Calculated properties

crystal	case	functional	remark	result
elementary step HCOOH* + O* ⟶ HCOO* + OH* on O-precovered Mo(110) at 6.2 O per nm²	1.12 nm² cell	RPBE//rev-vdW-DF2	the layer rearranges into a higher form than its reference, and a lower one may exist	Ea relative to separately adsorbed reactants 0.15 eV; reverse reaction barrier with respect to separately adsorbed products 0.65 eV; difference in gas-referenced transition-state energy between the covered and clean surfaces (covered − clean) 0.78 eV
ALD surface step TiHBr3* + H* → TiBr3* + H2* on the Al-terminated γ-TiAl(110) slab	-	RPBE//rev-vdW-DF2	the saddle is only one stage's, and another may be higher; a lower path, on which other bonds change too, may exist; DFT didn't follow the whole path	Ea relative to separately adsorbed reactants 1.38 eV
Al(CH3)2Cl* + ScI3* → Al(CH3)2ClI* + ScI2* on Al3Sc(111) (Al/Sc termination)	-	rev-vdW-DF2	this method missed its lab check; only an estimate, as no saddle converged	Ea relative to separately adsorbed reactants 1.31 eV
conversion of adsorbed CH2C(C)C(CH3)CO and adsorbed oxygen into adsorbed CHC(C)C(CH3)CO and adsorbed OH on Ru(10-15)	-	RPBE//rev-vdW-DF2	the barrier may be far too high, as the path may not begin at the reactant's lowest pose	Ea relative to separately adsorbed reactants 2.39 eV
the reaction Rh(chd)* + O* → Rh(cyclo[CH2CHCHCHCHCH])* + OH* on Rh(111)	chd: 1,3-cyclohexadiene	optB88-vdW//rev-vdW-DF2	the same calculation in rev-vdW-DF2 missed its lab check	Ea relative to separately adsorbed reactants 1.00 eV
conversion of adsorbed CH3C(O)CHCCHCH and adsorbed oxygen into adsorbed CH3C(O)CHCCHC and adsorbed OH on Ir(111)	-	r²SCAN+rVV10//rev-vdW-DF2	the same calculation in rev-vdW-DF2 missed its lab check	Ea relative to separately adsorbed reactants 1.37 eV
surface step NH2* + O* → NH* + OH* on the Co/Si-terminated (110) face of CoSi2	-	rev-vdW-DF2	this method missed its lab check; the top lies below the separated reactants or products	Ea relative to separately adsorbed reactants 0.65 eV
conversion of adsorbed CH2CH and adsorbed oxygen into adsorbed C2H2 and adsorbed OH on Cu(111)	-	r²SCAN+rVV10//rev-vdW-DF2	the same calculation in rev-vdW-DF2 missed its lab check	Ea relative to separately adsorbed reactants 0.92 eV
reaction Rh(C2H4)2(Cp)* + H* → Rh(C2H4)2* + CpH* on Si-terminated MnP-type RhSi(011) (axes b < a < c)	-	RPBE//rev-vdW-DF2	DFT didn't follow the whole path	Ea relative to separately adsorbed reactants 1.27 eV
WOCl4* + SiCl3* -> WOCl3* + SiCl4* on Si-terminated tetragonal WSi2 (112)	-	RPBE//rev-vdW-DF2	a lower path, on which other bonds change too, may exist; the barrier may be far too high, as the path may not begin at the reactant's lowest pose; further bonds break past the saddle	Ea relative to separately adsorbed reactants 3.01 eV
conversion of adsorbed Ti(N(CH3)2)2Cl2 and Al(CH3)3 species into adsorbed Ti(N(CH3)2)2Cl and Al(CH3)3Cl species on Al3Ti(110) with Al termination	-	r²SCAN+rVV10//rev-vdW-DF2	the same calculation in rev-vdW-DF2 missed its lab check; may include the slab's own magnetism; only an estimate, as no saddle converged	Ea relative to separately adsorbed reactants 0.97 eV
reaction SiF* + H* → HF* + Si* on Si-terminated Mo5Si3(110)	-	RPBE//rev-vdW-DF2	-	Ea relative to separately adsorbed reactants 2.56 eV
reaction NbBr5* + SiI3* → NbBr4* + SiBrI3* on the Si-terminated NbSi2(10-12) surface	-	rev-vdW-DF2	this method missed its lab check; further bonds break past the saddle	Ea relative to separately adsorbed reactants 1.03 eV
reaction MoCp2* + H* → Mo(Cp)* + CpH* on Mo/Si-terminated tetragonal MoSi2(110)	-	r²SCAN+rVV10//rev-vdW-DF2	the same calculation in rev-vdW-DF2 missed its lab check; the saddle is only one stage's, and another may be higher; DFT didn't follow the whole path	Ea relative to separately adsorbed reactants 1.35 eV
conversion of adsorbed CH2 and adsorbed oxygen into adsorbed CH and adsorbed OH on W(110)	-	RPBE//rev-vdW-DF2	-	Ea relative to separately adsorbed reactants 1.21 eV
Langmuir–Hinshelwood step Pt(CH2CHCH2)* + H* → Pt* + CH3CHCH2* over Si-terminated PtSi(011) (b < a < c cell)	-	r²SCAN+rVV10//rev-vdW-DF2	the same calculation in rev-vdW-DF2 missed its lab check; the saddle is mainly another motion than the bond's breaking	Ea relative to separately adsorbed reactants 1.71 eV